{"compound": "Ca₂PtSn", "space_group": "#123", "method": "r2SCAN", "volume [Å³ per atom]": 24.4}
{"compound": "CdCsI₆Y", "space_group": "#149", "method": "vdW-DF3-opt2", "remark": "doubtful: it relaxed to a cell whose proportions differ from the given one's by over 8%", "min. optical phonon freq. at Γ (imag. as negative) [cm-1]": 14.44}
{"compound": "BaS₂Se₄Sr₅", "space_group": "#12", "method": "HSE06", "remark": "doubtful", "me* [mₑ]": 0.40}
{"compound": "AgGa3As2S2", "space_group": "P-4m2", "method": "BLYP", "bulk modulus B [GPa]": 49}
{"compound": "MoPd4", "space_group": "I4/m", "system": "+2% biaxial strain in the (001) plane", "method": "LDA", "average DOS within approximately ±0.2 eV of the Fermi level [states/eV per atom]": 0.777, "strain energy per atom [meV atom⁻¹]": 9.210, "average in-plane stress (σxx + σyy)/2 (tensile > 0) [GPa]": 4.990}
{"compound": "Cd3Zn2Al", "space_group": "Cmmm", "method": "HSE03", "remark": "without LO-TO splitting", "maximum zone-center phonon frequency (no LO-TO splitting) [cm-1]": 186}
{"compound": "Ba₂O₆RuTa", "space_group": "#225", "method": "PBEsol", "min. optical phonon freq. at Γ (imag. as negative) [cm-1]": 120.1}
{"compound": "Li2InAlS4", "space_group": "I-4", "method": "r2SCAN+D3(BJ)", "average electronic part of the relative permittivity": 4.357, "direction-averaged n(0)": 2.087, "birefringence (ne − no)": 0.048}
{"compound": "InSeO3F", "space_group": "P21/m", "method": "HSE06", "E_f [eV atom⁻¹]": -1.43}
{"compound": "GeS₂Se₂Si", "space_group": "#74", "method": "rev-vdW-DF2", "remark": "doubtful: it includes the strain energy of another functional's geometry", "E_f [eV atom⁻¹]": -0.42}
{"compound": "C₄CrNb₃", "space_group": "#221", "method": "HSE06", "average DOS within approximately ±0.4 eV of the Fermi level [states/eV per atom]": 0.243, "spin polarization near EF [%]": -13.77, "highest Gamma-point phonon wavenumber of the calculated cell [cm-1]": 630.9, "max. atomic spin moment ms [Bohr magnetons]": 2.512}
{"compound": "CdP₃SbSi₂Zn", "space_group": "#1", "method": "GLLB-SC", "calculated energy gap [eV]": 1.73}